formula; symmetry; case; theory; remark; result
Y₄InS₂; P2₁/m; Sn-for-In substitution, 1 out of 4; DFT (PBEsol); -; electronic DOS in a window of about ±0.4 eV centered on the Fermi energy 0.630 states/eV per atom
ordered ScSe₀.₇₅S₀.₂₅; Cmmm; neutral Se-site vacancy (site 2 of 2), 32-atom simulation cell; hybrid DFT (HSE06); -; electronic DOS in a window of about ±0.4 eV centered on the Fermi energy 0.445 states/eV per atom
VSe₂; P6̄m2; Bi-for-Se substitution (site 1 of 4), 1 out of 24; rVV10; -; "electronic DOS in a window of about ±0.4 eV centered on the Fermi energy 0.542 states/eV per atom; spin polarization around the Fermi energy -38.59 %; total spin magnetic moment of the cell 10.2 μB; largest local magnetic moment (spin contribution) 0.919 μB"
HfZr12Al3; P4/mmm; -; DFT (r2SCAN); -; electronic DOS in a window of about ±0.4 eV centered on the Fermi energy 0.993 states/eV per atom
TiCuAl2; Cm; W substituting for Ti, 1 in 9; r2SCAN+SOC; -; electronic DOS in a window of about ±0.4 eV centered on the Fermi energy 0.593 states/eV per atom
Y3RhSi3; P-1; Pt substituting for Rh, 1 in 4; DFT (PBEsol); -; electronic DOS in a window of about ±0.4 eV centered on the Fermi energy 0.593 states/eV per atom
Zr₃MoRh₂; P4/mmm; Nb-for-Zr substitution (14-fold site), 1 out of 12; HISS; -; electronic DOS in a window of about ±0.4 eV centered on the Fermi energy 0.437 states/eV per atom
Ta₂V₃Mo; R3̄m; -; DFT (PBEsol); -; electronic DOS in a window of about ±0.4 eV centered on the Fermi energy 0.733 states/eV per atom
Pb2Sn3HgTe6; P-1; -; DFT (r2SCAN); -; electronic DOS in a window of about ±0.4 eV centered on the Fermi energy 0.302 states/eV per atom
Sr₅In₃; Fmmm; La-for-Sr substitution (8-fold site), 1 out of 20; TASK; -; electronic DOS in a window of about ±0.4 eV centered on the Fermi energy 0.807 states/eV per atom
Zr₂AuC; P6₃/mmc; B-for-C substitution, 1 out of 8; DFT (r2SCAN); -; electronic DOS in a window of about ±0.4 eV centered on the Fermi energy 0.673 states/eV per atom
YScPd₄Sn₂; R3̄m; Al-for-Sn substitution, 1 out of 8; DFT (PBEsol); -; electronic DOS in a window of about ±0.4 eV centered on the Fermi energy 0.491 states/eV per atom
Ca₂Ru₃CoGe₄; P4̄m2; -; DFT (r2SCAN); -; electronic DOS in a window of about ±0.4 eV centered on the Fermi energy 0.533 states/eV per atom
NiCuSn₂; Pmma; Li-for-Ni substitution, 1 out of 8; DFT (r2SCAN); -; electronic DOS in a window of about ±0.4 eV centered on the Fermi energy 0.443 states/eV per atom
Ba₃Pd₇Ag₂; C2/m; -; DFT (r2SCAN); -; electronic DOS in a window of about ±0.4 eV centered on the Fermi energy 0.264 states/eV per atom
Al₃NiTe₄Br₄; P1; -; rev-vdW-DF2; -; "electronic DOS in a window of about ±0.4 eV centered on the Fermi energy 0.246 states/eV per atom; spin polarization around the Fermi energy -2.71 %; largest local magnetic moment (spin contribution) 0.516 μB"
Y₂Pt₃AlGe₄; P4̄m2; Si-for-Ge substitution (site 3 of 3), 1 out of 16; AM05; -; electronic DOS in a window of about ±0.4 eV centered on the Fermi energy 0.288 states/eV per atom
YGaAl₂; P4/mmm; Tl-for-Al substitution, 1 out of 16; HISS+SOC; -; electronic DOS in a window of about ±0.4 eV centered on the Fermi energy 0.294 states/eV per atom
In₃Ga₃N₄As₂; Cm; neutral In-site vacancy (next to 1 N), 36-atom simulation cell; hybrid DFT (HSE06); -; electronic DOS in a window of about ±0.4 eV centered on the Fermi energy 0.061 states/eV per atom
TiRhCoSn; F4̄3m; Ga-for-Sn substitution, 1 out of 8; DFT (PBEsol); not the ground state; "electronic DOS in a window of about ±0.4 eV centered on the Fermi energy 0.719 states/eV per atom; spin polarization around the Fermi energy -8.66 %; total spin magnetic moment of the cell 13.64 μB; largest local magnetic moment (spin contribution) 1.247 μB"
RhCuSe4; P2/m; -; AM05; -; electronic DOS in a window of about ±0.4 eV centered on the Fermi energy 0.288 states/eV per atom
BaSr2Y3Ag3In3; Imm2; -; DFT (r2SCAN); -; electronic DOS in a window of about ±0.4 eV centered on the Fermi energy 0.603 states/eV per atom
T′-phase La₂CuO₄; -; Na-for-La substitution, 1 out of 10; HSE12; -; electronic DOS in a window of about ±0.4 eV centered on the Fermi energy 0.257 states/eV per atom
BaMg₆Ag₂; P4/mmm; In-for-Mg substitution (site 2 of 3), In doping level: 4.17%; DFT (PBEsol); -; electronic DOS in a window of about ±0.4 eV centered on the Fermi energy 0.495 states/eV per atom
Y₂CuNi₃Ge₄; P4̄m2; Pb-for-Ge substitution (site 2 of 3), 1 out of 12; DFT (r2SCAN); -; electronic DOS in a window of about ±0.4 eV centered on the Fermi energy 0.432 states/eV per atom
TaWCr₂; P4/mmm; -; DFT (r2SCAN); -; electronic DOS in a window of about ±0.4 eV centered on the Fermi energy 0.600 states/eV per atom
Ti₂NbCo₃; Imma; -; DFT (r2SCAN); -; electronic DOS in a window of about ±0.4 eV centered on the Fermi energy 0.732 states/eV per atom
MnPdNi; P-6m2; -; DFT (r2SCAN); -; "electronic DOS in a window of about ±0.4 eV centered on the Fermi energy 0.603 states/eV per atom; spin polarization around the Fermi energy -45.52 %; largest local magnetic moment (spin contribution) 3.926 μB"
Pt2STe3; C2/m; -; HSE06+D3(BJ); -; electronic DOS in a window of about ±0.4 eV centered on the Fermi energy 0.158 states/eV per atom
BaMg₂Ga₆; Immm; Zn-for-Ga substitution (3-fold site), 1 out of 24; DFT (LDA); -; electronic DOS in a window of about ±0.4 eV centered on the Fermi energy 0.336 states/eV per atom
NbW₇; P4/mmm; Mo-for-W substitution (site 4 of 4), 1 out of 28; HSE12s; -; electronic DOS in a window of about ±0.4 eV centered on the Fermi energy 0.310 states/eV per atom
B20 PdAl; -; -; vdW-DF-cx; -; electronic DOS in a window of about ±0.4 eV centered on the Fermi energy 0.273 states/eV per atom